First-principles data

* AlNbO4 (space group Pbcn): r2SCAN mean phonon frequency (Al) 414 cm-1, mean phonon frequency (Nb) 243 cm-1, mean phonon frequency (O) 480 cm-1